compound  system  theory  remark  result
baddeleyite (zirconium oxide)  nearest-neighbor Ta_Zr–Y_Zr pair, charge +1, spin 1/2, about C1 symmetry, nucleus: O with 2 Zr at 2.17 to 2.19 Å and 1 Y at 2.36 Å, with the most spin  DD-PBE0 on HSE06 geometries  -  ¹⁷O A_iso -39.2 MHz; anisotropic part b of the ¹⁷O hyperfine interaction (A∥ = a_iso + 2b) -118 MHz; ¹⁷O C_Q -14.3 MHz; net spin within the atom's Voronoi cell 0.799 electrons
Cl/Ge(100)-(2×1) (1 ML, one Cl per dimer atom)  Ru atom (in O4Ru; bonded to 4 O) of reacted RuO4 (inserted into a surface bond), coverage 0.78 per nm²  r2SCAN on r2SCAN+rVV10 geometries  other products may be lower; less sure, as electrons probably drifted into a level that the hole pulls down  final-state Bader charge of Ru, including the core-hole charge 1.19 e; ΔN_Bader of the adsorbate (core-hole state minus ground state, overestimates charge transfer) 0.78
cubic gallium(III) phosphide  nearest-neighbor O_P–Hᵢ pair, charge 0, atom: Ga with 1 O at 1.99 Å and 3 P at 2.34 to 2.40 Å, 2.0 Å from the defect  PBEsol ΔSCF on r2SCAN geometries  such values missed their lab check, which had only other elements; one k-point can split like atoms by about 0.3 eV  ΔE_B(Ga 2p) relative to the perfect crystal 0.33 eV
the reaction SiH3CH3* → CH3* + SiH3* on Si-terminated IrSi(011) (axes b < a < c) precovered with 2.5 CH2CHCH2 per nm²  1.57 nm² cell  RPBE//rev-vdW-DF2  not checked against measurements; the layer rearranges into a higher form than its reference, and a lower one may exist  Δ_rE for separately adsorbed species -0.60 eV